DFT results

Task: estimate the r2SCAN+rVV10 shifted to the HSE06 gap result for KNa2AsBr6 [R3].
Answer: refractive index at long wavelengths 1.99, electronic permittivity 3.97, refractive index at 589 nm 2.10, birefringence at long wavelengths 0.005, birefringence at 589 nm 0.004 and Abbe number 13

Task: estimate the r2SCAN+rVV10 shifted to the HSE06 gap result for C15H13Cl3N3NdO [P-1, no. 2].
Answer: refractive index at long wavelengths 1.87, electronic permittivity 3.51, refractive index at 589 nm 1.95, birefringence at long wavelengths 0.394, birefringence at 589 nm 0.489 and Abbe number 13

Task: estimate the r2SCAN+rVV10 shifted to the HSE06 gap result for C20H36NiS8 [P-1, no. 2].
Answer: refractive index at long wavelengths 2.45, electronic permittivity 6.02, refractive index at 589 nm 1.78, birefringence at long wavelengths 1.659, birefringence at 589 nm 0.601 and onset of direct absorption at 1 per μm 0.85 eV

Q: What does r2SCAN+U shifted to the HSE06 gap give for MgNiO2 [P4/mmm, no. 123]?
A: The refractive index at long wavelengths is 1.96, the electronic permittivity is 3.84, the refractive index at 589 nm is 2.00, the birefringence at long wavelengths is 0.008, the birefringence at 589 nm is 0.008 and the Abbe number is 30.

Task: estimate the r2SCAN shifted to the HSE06 gap result for Ba3Sr3Mo2N8 [P2_12_12_1, no. 19].
Answer: refractive index at long wavelengths 2.33, electronic permittivity 5.42, refractive index at 589 nm 2.46, birefringence at long wavelengths 0.035, birefringence at 589 nm 0.042 and Abbe number 12

Q: What does r2SCAN+rVV10 shifted to the HSE06 gap give for NaAgPb2Cl6 [R3, no. 146]?
A: The refractive index at long wavelengths is 1.93, the electronic permittivity is 3.72, the refractive index at 589 nm is 1.98, the birefringence at long wavelengths is 0.038, the birefringence at 589 nm is 0.043 and the Abbe number is 25.

Q: What does r2SCAN+rVV10 shifted to the HSE06 gap give for Ba4In2Te2Se5 [P4/mbm]?
A: The refractive index at long wavelengths is 2.51, the electronic permittivity is 6.30, the refractive index at 589 nm is 2.71, the birefringence at long wavelengths is 0.109, the birefringence at 589 nm is 0.137 and the onset of direct absorption at 1 per μm is 2.95 eV.

Q: What does r2SCAN+rVV10 shifted to the HSE06 gap give for CsAgBeCl4 [P21/m]?
A: The refractive index at long wavelengths is 1.75, the electronic permittivity is 3.06, the refractive index at 589 nm is 1.77, the birefringence at long wavelengths is 0.028, the birefringence at 589 nm is 0.030 and the Abbe number is 47.

Q: What does r2SCAN shifted to the HSE06 gap give for holmium orthoaluminate (HoAlO3) [Pnma, no. 62]?
A: The refractive index at long wavelengths is 1.89, the electronic permittivity is 3.59, the refractive index at 589 nm is 1.91, the birefringence at long wavelengths is 0.029, the birefringence at 589 nm is 0.031 and the Abbe number is 65.

Task: estimate the r2SCAN shifted to the HSE06 gap result for ScAsS [Pnma, no. 62].
Answer: refractive index at long wavelengths 3.70, electronic permittivity 13.7, refractive index at 589 nm 4.40, birefringence at long wavelengths 0.219, birefringence at 589 nm 1.395 and onset of direct absorption at 1 per μm 1.13 eV

Q: What does r2SCAN shifted to the HSE06 gap give for Li2PbSiSe2S2 [C2]?
A: The refractive index at long wavelengths is 2.59, the electronic permittivity is 6.72, the refractive index at 589 nm is 2.85, the birefringence at long wavelengths is 0.101, the birefringence at 589 nm is 0.185 and the onset of direct absorption at 1 per μm is 2.78 eV.

Q: What does r2SCAN shifted to the HSE06 gap give for PbPuV2O8 [C2/m, no. 12]?
A: The refractive index at long wavelengths is 2.04, the electronic permittivity is 4.17, the refractive index at 589 nm is 2.11, the birefringence at long wavelengths is 0.101, the birefringence at 589 nm is 0.107 and the Abbe number is 20.